* Ca2PtZn (space group #38), (010) slab, 8.5 Å film: PBEsol density of states within about 0.2 eV of the Fermi energy 0.533 states/eV per atom
* hafnia (space group #29), (100) slab, 10.5 Å film: HSE06@PBE valence band maximum below the vacuum level 8.29 eV
* In3GaSb4 (space group #8), (010) slab, 4.6 Å film: r2SCAN valence band maximum below the vacuum level 5.04 eV
* K3P (space group P63/mmc), (0001) surface, 15.2 Å film: HSE06 valence band maximum below the vacuum level 2.39 eV
* bcc tantalum metal, (111) slab, 8.5 Å film: PBEsol density of states within about 0.2 eV of the Fermi energy 1.250 states/eV per atom
* Hf3WC4 (space group #166): PBE density of states within about 0.4 eV of the Fermi energy 0.222 states/eV per atom
* SnSi3O8 (space group #65), neutral Si vacancy (V_Si) (site 2 of 2), 24-atom cell: r2SCAN total spin moment per cell 4.001 μB, max. atomic spin moment m_s 0.568 μB
* InAlN2 (space group #156), neutral Al-on-In antisite defect (Al_In) (site 2 of 4), 48-atom cell, from the pure elements: MACE-MPA-0 (machine-learned potential) defect formation enthalpy ΔH_f -3.43 eV
* MgCd2SeTe2 (space group #156), (11-20) slab, 6.7 Å film: PBEsol+D3 calculated VBM–CBM gap 1.82 eV
* BaSrCd4P4 (space group #12), neutral Ba self-interstitial (Ba_i), 30-atom cell, from the pure elements: PBE+D3(BJ) (remark: doubtful: it includes the strain energy of another functional's geometry) defect formation enthalpy ΔH_f 0.67 eV
* Mo2SSe3 (space group P3m1), W substituting for Mo (next to 6 Se), 1 in 8: LDA (remark: doubtful: it includes the strain energy of another functional's geometry) substitution energy E_sub 0.47 eV
* magnesium telluride, thin film exposing the (10-10) face, about 7 Å thick, with Se for the outermost Te: HSE06 valence band maximum below the vacuum level 6.09 eV
* EuB6 (space group Pm-3m), (110) surface, 8.8 Å film: r2SCAN+rVV10 (remark: doubtful: it includes the strain energy of another functional's geometry) surface energy σ 3.35 J m⁻²
* diamond (carbon): PBE polycrystalline shear modulus in the Voigt-Reuss-Hill approximation 521.1 GPa, modulus of elasticity (Hill average) 1119 GPa, single-crystal elastic constant C11 1057 GPa, single-crystal elastic constant C12 126.8 GPa, single-crystal elastic constant C44 562.1 GPa, Poisson's ratio (Voigt–Reuss–Hill average) 0.073; vs lab value: shear modulus 533.4 GPa (diamond), Young's modulus 1000 GPa (diamond, 298 K), C11 1076 GPa (diamond, single crystal, 298 K, adiabatic), C12 125 GPa (diamond, 300 K), C44 576.8 GPa (diamond structure), Poisson's ratio 0.07 (diamond, 298 K)
* LiNbO3-type ScFeO3 (space group #161), neutral Sc vacancy (V_Sc), 40-atom cell: PBE total spin moment per cell 3 μB, max. atomic spin moment m_s 3.665 μB
* lithium gallium telluride (space group #115): optB88-vdW volume per atom 29.9 Å3/atom
* Mg2CaSn2S5 (space group #139), (100) slab, 6.0 Å film: PBE mean distance to the closest neighbouring atom 2.643 Å, distance between the top and bottom atomic planes of the slab 4.076 Å, smallest interatomic separation 2.430 Å
* Hf2GeSiO8 (space group I-4): PBEsol (remark: doubtful) cell length c 10.41 Å
* SnSSe (space group #8), two-dimensional structure, 2 layers: r2SCAN+D3(BJ) mean distance to the closest neighbouring atom 2.615 Å, geometric thickness (center to center of the outermost atoms) 9.406 Å, average interlayer spacing 6.165 Å
* hcp aluminum, (10-10) slab, 7.4 Å film: PET-OMat-S (machine-learned potential) surface energy σ 0.75 J m⁻²; vs lab value: Al (Fm-3m): mean surface energy 0.98 J/m²
* Hf3Zr2N5 (space group #12), neutral N vacancy (V_N) (next to 2 Hf and 4 Zr), 30-atom cell, from the pure elements: PET-MAD-S 1.6 (machine-learned potential) defect formation enthalpy ΔH_f 3.10 eV
* AlIn3P2As2 (space group #42): AM05 (remark: doubtful: it includes the strain energy of another functional's geometry) mixing energy relative to In2PAs and Al2PAs in the P-4m2 structure 3.320 meV per atom
* HfZrO4 (space group P21/m), (010) surface, 5.4 Å film: HSE06@PBE valence band maximum below the vacuum level 6.99 eV
* InAlSe3 (space group #161), neutral In vacancy (V_In), 30-atom cell, from the pure elements: PET-OMAD-S (machine-learned potential) defect formation enthalpy ΔH_f 3.45 eV